## monoclinic Li2B6O9F2 (space group Cc)
r2SCAN meta-GGA results
mass per unit volume: 2.22 g/cm³
energy above the lowest-energy combination of other phases: -2 meV atom⁻¹
E_coh per atom: 6.24 eV per atom

## trigonal Al5GaO9 (space group P-3)
r2SCAN meta-GGA results
magnetic moment: 0.00 μB/atom

## cubic RuTeSe (space group P213), neutral Te vacancy, under tellurium-rich conditions
r2SCAN+rVV10 results
formation enthalpy: 4.12 eV

## monoclinic Co4Th7Ge2Si7 (space group Pm)
r2SCAN meta-GGA results
magnetic moment: 0.00 μB/atom